Computed values

amorphous Y2O3, reaction Y-O + HCl → Y-Cl + H-O of one molecule with one Y-O bond, at one 2.27 Å bond picked for a low product, with the attacked Y bonded to 7 O, and the leaving O to 4 Y at angles of 93°, 123° and 133° to the bond, in the product by r2SCAN+rVV10 (remark: a learned potential made the glass; other bonds change too; the molecule falls apart with no barrier; the attacked bond doesn't fully break) => partial charge of the attacked yttrium from Bader analysis 2.20 e, Bader charge on the leaving O atom -1.41 e, net Bader charge on the reacting molecule's Cl -0.79 e, QTAIM charge of the transferred H atom 0.60 e